| Formula | Space group | Method | Formation energy from the elements [eV/atom] |
|---|---|---|---|
| O6TeW | R-3 | r2SCAN | -1.62 |
| Ca5LaCu16Al7 | P4/mmm | r2SCAN | -0.25 |